| Formula | Space group | System | Theory | Remark | Result |
|---|---|---|---|---|---|
| SrY$_2$F$_8$ | C2/m, no. 12 | - | HSE06 | - | theoretical energy gap 9.4 eV |
| Ga8As7Sb | P-4m2 | - | PET-OMat-S+D3(BJ) (machine-learned potential) | - | average volume per atom 24 Å³ per atom |
| Hf2Zr2P | P-3m1 | - | SevenNet-l3i5 (machine-learned potential) | without LO-TO splitting | highest Γ-point phonon frequency 364 1/cm |
| LiInZrSe$_3$ | P2$_1$/m, no. 11 | - | PBEsol | - | lowest q = 0 optical phonon frequency ν$_{opt}$ (minus sign if imaginary) 36.73 1/cm |
| BeCu2Cl4 | I-42m | - | PBEsol | doubtful: two programs disagree under PBEsol | Poisson's ratio (Voigt–Reuss–Hill average) 0.319; isotropic aggregate V$_P$ 3.891 km/s |
| rhombohedral InGaAl2N4 | R3m | - | r2SCAN | - | average volume per atom 12 Å³ per atom |
| HfAlC2 | P4/mmm | +1.2% uniaxial strain along [001] | PBEsol | - | mean density of states in a window of roughly ±0.2 eV centred on E$_F$ 0.595 states/eV per atom; mean Fermi speed 4.423 10⁵ m/s; E(ε) − E(0) 1.334 meV per atom; σ (uniaxial, tension positive) 3.514 GPa |
| Zr$_3$BN | R-3, no. 148 | - | r2SCAN | - | E$_f$ -1.0 eV per atom |